DFT results

missing O atom with H added, near the boundary of amorphous Al2O3 on amorphous InGaZnO4, 5.1 Å from interface 1 on the amorphous Al2O3 side
functional: HISS
remark: one site in one model; the passivant doesn't stay bonded at the defect; the same calculation in HSE06 missed its lab check
ε(+3/+1) − E_VBM, a-InGaZnO4: 3.25 eV